ωB97X-D3(BJ) gives oxygen atom transfer between Ir(CH2CHCH2)(CO)2 and N2O to give IrO(CH2CHCH2)(CO)2 and N2 in the gas phase a transition-state entropy at 298 K and 1 bar (relative to the separated reactants, singlet path, step 1 of 2) of -126.2 J/(mol K) and a zero-point contribution to the transition-state enthalpy (relative to the separated reactants, singlet path, step 1 of 2) of -7.6 kJ/mol.
HSE06 on r2SCAN geometries gives a Zn atom (bonded to 4 O; 3.32 Å from the defect) at an O vacancy holding one H (charge -1; as H on metal; the missing O was bonded to 3 In; nearest metals In at 1.7 Å, In at 1.9 Å, In at 2.2 Å, In at 3.3 Å and In at 3.7 Å) in amorphous In-Zn oxide (In:Zn = 2:1) (remark: such values missed their lab check; a learned potential made the glass; it may ionize in a larger cell; metals trap two of the electrons, and in HSE06 such forms are almost never as stable as charge +1) a quadrupole coupling C_Q of ⁶⁷Zn of 20.7 MHz.
r2SCAN with semicore states predicts that a Zn atom (bonded to 4 O at 1.88 to 2.10 Å) in a-Ga-Zn-O (cation ratio Ga:Zn = 1:1) (defect-free, quenched sample 8) (remark: such values missed their lab check; a learned potential made the glass) has a quadrupole coupling C_Q of ⁶⁷Zn of -29.2 MHz.
RPBE predicts that a single Cu atom adsorbed at an A-type, square-microfaceted step of Os(0001) has an energy at the step's foot relative to the terrace of -0.800 eV.
ωB97X-D3(BJ) predicts that gaseous SeCl(OSiMe3)⁻ (doublet, anion of: chloro(trimethylsiloxo)selenium) has a Se-Cl distance of 2.555 Å, a Se-O distance of 1.912 Å and a Cl-Se-O angle of 159 degrees.
r2SCAN+rVV10 gives the etch step (*O)2Si(OH)2 + HF(g) + H2O(g) → (*O)SiF(OH)2 + *OH + H2O(g) (HF breaking the Si-O back bond, with H2O as the proton's relay) on amorphous SiO2 slab with an areal density of 4.1 OH per nm² (at a site where one Si atom starts bonded to O at 1.60, O at 1.63, O at 1.64, O at 1.64 Å, 1.45 nm² cell) (remark: not checked against measurements; one patch of a glass that a learned potential made; one site of one small amorphous model; the surface is metastable, as it has a lower form) a co-adsorption energy of both molecules before reaction (negative if bound) of -1.41 eV, a reaction energy (from the separated reactants to the separated products) of -0.58 eV, a reaction energy (from the separated reactants to the separated products, at the best site found) of -0.83 eV and a reaction energy (from the separated reactants to the adsorbed products, before desorption) of -1.25 eV.
DD-RSH-CAM gives the silicon interstitial in ordered AlSb0.75As0.25 in P-43m, No. 215 (an ordered alloy) (remark: a lower state may be missing; spin-orbit coupling matters here, and is left out; a charge may not be stable; this method missed its lab check) a transition level above valence band (0/-2) of 1.44 eV and a transition level below conduction band (0/-2) of 0.03 eV.
r2SCAN molecular dynamics predicts that the recoil ejection of SiHCl2 from the surface of HCl-modified H-Si(110) (originally one H on each top Si, 3.2 HCl/nm² added) (kick along the outward normal to the group SiHCl2 as a whole, which has 1 Si-Si bond to the surface and whose Si lies 1.43 Å below the highest atom, 1.25 nm² cell at 0 K, one trajectory after a recoil of 5.125 eV) has a largest displacement in the slab (as the SiHCl2 comes clear) of 1.24 Å.
r²SCAN predicts that Ca on Y's site next to Ca on Y's site in cubic Y2O3 in Ia-3 (in its lowest form at each charge) (remark: the pair may not be bound; not checked against measurements) has a lowest principal value of the elastic dipole (positive if it expands the crystal) (charge -2, Fermi level at the valence band top) of 5.7 eV, a middle principal value of the elastic dipole (positive if it expands the crystal) (charge -2, Fermi level at the valence band top) of 5.8 eV and a highest principal value of the elastic dipole (positive if it expands the crystal) (charge -2, Fermi level at the valence band top) of 6.9 eV.
HSE predicts that N_O near the a-SiO2/a-InGaZnO4 interface (1.3 Å into the amorphous SiO2 from interface 1) (remark: one site in one model; this method missed its lab check) has a transition level above valence band of amorphous InGaZnO4 (+1/0) of 0.97 eV and a transition level above valence band of amorphous InGaZnO4 (0/-1) of 1.91 eV.
rev-vdW-DF2 gives Zn(C2H5)2 adsorbed on Mo(110) precovered with 5.3 I per nm² (1.12 nm² cell) (remark: this method missed its lab check on clean surfaces; an adsorbed state may be short-lived; it may split as it lands) a change in adsorption energy from the clean surface (positive if weaker) of 0.80 eV.
PBEsol on HSE06 geometries predicts that substitutional vanadium on the aluminum site in corundum (alumina) (charge 0, spin 1, about C3 symmetry, nucleus: Al with 6 O at 1.85 to 1.99 Å, 2.69 Å from the atom with the most spin) has a quadrupole coupling eQVzz/h of ²⁷Al of 2.74 MHz and a net spin on the atom (in its Voronoi cell) of 0.001 electrons.
DD-PBE0 + transition-state theory with r2SCAN prefactors gives oxygen vacancy in amorphous indium–gallium–zinc oxide (In:Ga:Zn atomic ratio 2:3:1) (mean over sites) (remark: a learned potential made the glass; not checked against measurements; leaves out hops that are too fast for the theory, which lowers the mean) a log10 of the lowest-barrier hop's rate per second (charge +2, the vacancy moves, at 400 °C) of 7.7.
binary-encounter-Bethe (BEB) theory on G0W0 levels//ωB97X-D3(BJ) predicts that gaseous InH3(C2H4) (name: (ethylene)trihydridoindium) (remark: not checked against measurements) has a total electron-impact ionization cross section at 12 eV of 0.688 Å², a total electron-impact ionization cross section at 15 eV of 2.05 Å², a total electron-impact ionization cross section at 20 eV of 4.51 Å², a total electron-impact ionization cross section at 30 eV of 7.98 Å², a total electron-impact ionization cross section at 50 eV of 10.7 Å² and a total electron-impact ionization cross section at 70 eV of 11.2 Å².
PBEsol on rescaled r2SCAN geometries gives OsAl in Pm-3m, No. 221 (remark: not checked against measurements) a bulk ballistic conductance per area at 300 K (along [10-1]) of 1.37 ×10¹⁵ S/m².
PBEsol on HSE06 geometries gives substitutional strontium on the hafnium site paired with substitutional tungsten on the hafnium site in ordered Hf0.5Zr0.5O2 in Pc, No. 7 (polar orthorhombic phase, Hf and Zr in alternate (001) planes, charge -2, spin 1, about C1 symmetry, nucleus: Zr with 7 O at 2.04 to 2.25 Å, 3.43 Å from the atom with the most spin) a net spin on the atom (in its Voronoi cell) of 0.011 electrons.
harmonic transition-state theory on RPBE//rev-vdW-DF2 predicts that SiHCl3(a) → SiCl3(a) + H(a) on Si-terminated Mo3Si(110) predosed to a coverage of 5.9 I atoms/nm² (1.35 nm² cell) (remark: the barrier may be too high, as the path starts above the reactants' lowest state; the layer rearranges into a higher form than its reference, and a lower one may exist; may be too fast, as any rise to the separated fragments isn't counted; the reactant is unbound in this method, so this means little) has a log10 of the forward rate constant in s⁻¹ (200 °C) of -16.9, a log10 of the forward rate constant in s⁻¹ (300 °C) of -11.9 and a log10 of the forward rate constant in s⁻¹ (400 °C) of -8.4.
RPBE on rescaled r2SCAN geometries predicts that Cl trapped at a vacancy of Mo in Mo2C in Pbcn (Cl next to 3 Mo and 4 C, host C displaced off the lattice sites) (remark: not checked against measurements; the lowest interstitial has a host atom off its site, which may take a high barrier to reach; in the undisturbed crystal it would dissolve less, bind to vacancies more strongly and perhaps move faster) has a binding energy of interstitial Cl to the vacancy (positive if they attract, without zero-point energy) of 3.91 eV and a binding energy of interstitial Cl to the vacancy (positive if they attract, with zero-point energy from r2SCAN) of 3.91 eV.
r2SCAN+rVV10 gives a C atom (in C2F3O2; bonded to 2 O and C) of reacted CF3COOH (split into C2F3O2 (on Cu) and H (on O)) on clean (111) surface of Cu2O (coverage 0.81 per nm²) (remark: another termination may be more stable; the surface is metastable, as it has a lower form; includes a rearrangement of the slab; other products may be lower) a shortest bond length C-O of 1.24 Å, a longest bond length C-O of 1.26 Å, a bond length C-C of 1.55 Å and a height above the adsorbate-free surface's top heavy atom of 2.1 Å.
PBEsol ΔSCF on r2SCAN+rVV10 geometries gives a surface O atom (bonded to 5 Mg, and to Si of the adsorbate; 0.1 Å above the adsorbate-free surface's top heavy atom) beside intact adsorbed SiH2(NEt2)2 on clean (100) surface of MgO (coverage 0.57 per nm²) (remark: its lab check passed, but had no case like this) a core-level O 1s binding energy (from the vacuum level of the adsorbate-free surface, calibrated to one measured line) of 535.25 eV and a core-level O 1s binding-energy shift (relative to the substrate's own line) of 1.21 eV.
GGA-PBEsol gives a 5-atom Ag cluster on bare RuO2(110) (lowest flat-lying form) (remark: the slab's magnetism may be an artefact) a shortest Ag-Ag distance within the cluster of 2.62 Å, a shortest distance to a surface O atom of 2.17 Å, a net Bader charge on the cluster of 1.23 e, a net Hirshfeld spin moment on the cluster of 0.0 μB and an adhesion energy against the free cluster frozen in this shape (positive if bound) of 4.81 eV.
GGA-PBEsol gives MnP-type NiSi with Ru substituted on Si sites at the (101) twin boundary (one solute atom per 1.01 nm²) (remark: not checked against measurements; may depend strongly on the coverage; the solute relaxes over 1 Å off that site) a segregation energy from a substitutional site in bulk NiSi (negative if bound) (most stable site) of -1.16 eV.
rev-vdW-DF2//r2SCAN+rVV10 predicts that the reaction Pd* + THF(g) → Pd(THF)* at a top Pd atom (originally bonded to 4 Cl) on (110) surface of α-PdCl2 (1.55 nm² cell) (remark: not checked against measurements; a state may be metastable) has a reaction energy of the ligand's uptake of -0.02 eV.
HSE06 on r2SCAN+rVV10 geometries predicts that antipolar orthorhombic (Pbca) HfO2 with Sc on 12.5% of the cation sites and Mo on 6.25% of the cation sites (stress-free, one quasi-random Hf26Sc4Mo2O64 cell) (remark: not checked against measurements) has an energy relative to the polar Pca21 phase of 0.9 meV per formula unit.
ωB97X-D3(BJ) predicts that the gas-phase protolysis Ta((CH3)3CN)(N(CH3)2)3 + (CH3)3CNH2 → Ta((CH3)3CNH)((CH3)3CN)(N(CH3)2)2 + HN(CH3)2 has a Ta-N distance (new bond in the first product) of 2.02 Å, a Ta-N Mayer bond order (new bond in the first product) of 1.06, a Hirshfeld charge on the Ta in the first product of 0.67 e, a H-N distance (new bond in the second product) of 1.01 Å and a H-N Mayer bond order (new bond in the second product) of 0.98.
BEEF-vdW on rescaled rev-vdW-DF2 geometries gives Zn in place of one Si atom 2.8 Å below the Si/Ti-terminated C54-TiSi2(131) surface (axes a < b < c) (remark: the same calculation in rev-vdW-DF2 missed its lab check on pure metals) a substitution energy (Zn taken from solid Zn, Si returned to solid Si) of 1.12 eV and a segregation energy (from the like site 4.6 Å deep, negative if this site is favored) of -0.02 eV.
PBEsol on HSE06 geometries predicts that substitutional germanium on the aluminum site paired with substitutional oxygen on the nitrogen site in aluminum nitride (AlN) (charge -1, spin 1/2, about C1 symmetry, nucleus: Al with 1 O at 1.84 Å and 3 N at 1.90 to 1.96 Å, 2.77 Å from the atom with the most spin) (remark: this charge is never the stable one) has a net spin on the atom (in its Voronoi cell) of 0.111 electrons.
r2SCAN+rVV10 predicts that (CH2)_N in free-standing monolayer h-BN (remark: the same atoms are lower as another defect; the conduction band edge is a weakly bound state; such values missed their lab check) has a transition level below conduction band (+1/0) of 3.38 eV and a transition level below conduction band (0/-1) of 2.93 eV.
HSE predicts that substitutional strontium on the zirconium site in baddeleyite (zirconia) (net spin 0 μB at charge 0 and 1 μB at charge -1, in a metastable form at charge 0) (remark: one charge is never the lowest (negative U); the carrier changes its orbital on the way; the host also self-traps holes; such barriers missed their lab check, and real ones can be far lower) has a classical capture barrier from the configuration-coordinate curves (hole capture at charge -1) of 0.24 eV.
r2SCAN on PBEsol geometries gives randomly placed Mg atoms on Al sites in IrAl in Pm-3m (25.0 per 100 lattice sites, or 50% of the Al sites) a density of states at the Fermi level of 0.22 states/(eV atom).
LAK on r2SCAN geometries predicts that an H atom (neighbours Ga at 1.55 Å (which has 3 O), Ga at 2.17 Å (4 O); nearest O at 2.42 and 2.63 Å) at an O vacancy with one H 3.4 Å away (charge +1; as H on metal; the missing O was bonded to 2 Ga and 1 Zn; the metals nearest to the vacant site are Ga at 1.7 Å, Ga at 2.0 Å, Zn at 2.1 Å, Ga at 3.3 Å and Zn at 3.4 Å) in amorphous Ga-Zn oxide (Ga:Zn = 2:1) (remark: such values missed their lab check, which had only other elements; a learned potential made the glass) has a quadrupole coupling C_Q of ²H of 0.077 MHz and a field-gradient asymmetry η of 0.16.
PBEsol on HSE06 geometries gives interstitial H (charge +1; 1.2 Å into the amorphous HfO2 from the SiO2/HfO2 interface nearest the channel's lower face; nearest its centre are H at 0.0 Å, O at 1.0 Å and O at 2.4 Å) in a stack of HfO2/SiO2/Si(110) (remark: atoms' shifts narrowly missed their lab check; one small model of the interface) an initial-state O 1s binding-energy shift caused by the defect (one atom 2.8 Å from the defect's centre) of 0.57 eV, an initial-state O 1s binding-energy shift caused by the defect (one atom 3.0 Å from the defect's centre) of 0.30 eV, an initial-state O 1s binding-energy shift caused by the defect (one atom 3.1 Å from the defect's centre) of 0.23 eV, an initial-state O 1s binding-energy shift caused by the defect (one atom 3.2 Å from the defect's centre, the lower in value of 2 sorts there) of 0.07 eV, an initial-state O 1s binding-energy shift caused by the defect (one atom 3.2 Å from the defect's centre, the higher in value of 2 sorts there) of 0.18 eV and an initial-state Si 2p binding-energy shift caused by the defect (one atom 3.2 Å from the defect's centre) of 0.29 eV.